DFT results

* SnGeSi8C10 (P1, #1): WC (remark: doubtful: it includes the strain energy of another functional's geometry) mixing energy relative to SnSi4C5 and GeSi4C5 in the Cm structure 4.186 meV/atom